First-principles data

Calculations on K₂Sn₂Se₅S [P1, #1] with rev-vdW-DF2 (remark: doubtful: it includes the strain energy of another functional's geometry) yield a formation energy of -0.65 eV/atom.
With optPBE-vdW, we obtain for Ag2InAlS2Se2 [P1] a volume of 25.4 Å³/atom.